First-principles data

compound & symmetry & case & method & remark & result \\
\hline
YAl$_2$ & No. 191 & +2% biaxial strain in the (0001) plane, other dimensions held & MACE-MPA-0 (machine-learned potential) & - & frequency of the lowest Γ-point optical mode (negative values denote imaginary frequencies) 144.2 1/cm \\
CoAu5 & Cmmm & - & EAM (force field) & not the ground state; doubtful: it relaxed to a cell whose proportions differ from the given one's by over 8% & frequency of the lowest Γ-point optical mode (negative values denote imaginary frequencies) 70.15 1/cm \\
rock-salt TiC & Fm-3m & +1.5% uniaxial strain along [001] & GFN1-xTB (tight binding) & - & frequency of the lowest Γ-point optical mode (negative values denote imaginary frequencies) 334.6 1/cm \\
Zn$_3$HgS$_3$Te & No. 25 & - & DFT-PBEsol & - & frequency of the lowest Γ-point optical mode (negative values denote imaginary frequencies) 20.84 1/cm \\
ZrNbRu$_2$ & No. 123 & - & DFT-PBEsol & - & frequency of the lowest Γ-point optical mode (negative values denote imaginary frequencies) 120.6 1/cm \\
LiYCl$_4$ & No. 12 & +1% uniaxial strain along [010] & rVV10 & - & frequency of the lowest Γ-point optical mode (negative values denote imaginary frequencies) 66.69 1/cm \\
LaCuZnAl2 & I-4m2 & - & DFT-HSE06 & - & frequency of the lowest Γ-point optical mode (negative values denote imaginary frequencies) 62.56 1/cm \\
Ni$_3$AgAu$_2$In$_6$ & No. 148 & +4.5% biaxial strain in the (0001) plane & PET-MAD-S 1.6 (machine-learned potential) & - & frequency of the lowest Γ-point optical mode (negative values denote imaginary frequencies) 44.49 1/cm \\
BaSrGe & F-43m & - & DFT-PBEsol & - & frequency of the lowest Γ-point optical mode (negative values denote imaginary frequencies) 95.83 1/cm \\
hexagonal Gd2O3 & P-3m1 & -1.2% biaxial strain in the (10-10) plane & DFT-r2SCAN & - & frequency of the lowest Γ-point optical mode (negative values denote imaginary frequencies) 105.7 1/cm \\
Ti$_5$Mo & No. 65 & - & PET-OMat-S (machine-learned potential) & - & frequency of the lowest Γ-point optical mode (negative values denote imaginary frequencies) 85.83 1/cm \\
HfAu2Cu & P4/mmm & - & DFT-r2SCAN & - & frequency of the lowest Γ-point optical mode (negative values denote imaginary frequencies) 74.65 1/cm \\
yellow HgI$_2$ & No. 36 & at 2 GPa & PBEsol+D3(BJ) & doubtful & frequency of the lowest Γ-point optical mode (negative values denote imaginary frequencies) 28.99 1/cm \\
tetragonal Li2ScGaSe4 & I-4 & - & DFT-r2SCAN & - & frequency of the lowest Γ-point optical mode (negative values denote imaginary frequencies) 70.56 1/cm; mean electronic dielectric constant ε$_∞$ 5.042; long-wavelength refractive index n$_∞$ averaged over polarisation directions 2.245; birefringence (n$_e$ − n$_o$) 0.072 \\
Mg$_3$SnTe$_4$ & No. 123 & - & vdW-DF & - & frequency of the lowest Γ-point optical mode (negative values denote imaginary frequencies) 41.11 1/cm \\
CoNi$_5$ & No. 189 & on the lattice of CoPd5 & SevenNet-0 (machine-learned potential) & - & frequency of the lowest Γ-point optical mode (negative values denote imaginary frequencies) -39.52 1/cm \\